Calculated properties

rhombohedral MgLa2WO6 [R-3], +3.6% biaxial strain in the (11-20) plane | MS2 | calculated E_gap 0.00 eV
orthorhombic NaTlZn2F6 [Pmm2], at 5 GPa | DFT-PBEsol | calculated E_gap 3.85 eV
cubic Ba2TiSnO6 [Fm-3m], -1.2% biaxial strain in the (001) plane | DFT-PBEsol | calculated E_gap 3.10 eV
trigonal CaTiMoO6 [P312], +1% uniaxial strain along [0001] | DFT-PBEsol | calculated E_gap 2.69 eV
CsRbBiTlCl6 [F-43m] | DFT-r2SCAN | calculated E_gap 2.06 eV
cubic aluminium nitride (AlN) [Fm-3m], -1.5% biaxial strain in the (110) plane | DFT-HSE06 | calculated E_gap 5.85 eV; vs experiment: unstrained AlN (phase not stated): band gap = 6.2 eV (extrapolated to 0 K, Varshni fit)
SnGeSSe, 2D form, -1% uniaxial strain along a shortest lattice vector | HSE06@PBE | calculated E_gap 1.16 eV
orthorhombic Li2TaNbO6 [Pmm2], +3.6% shear strain between [010] and [001] | HSE06@PBE | calculated E_gap 3.86 eV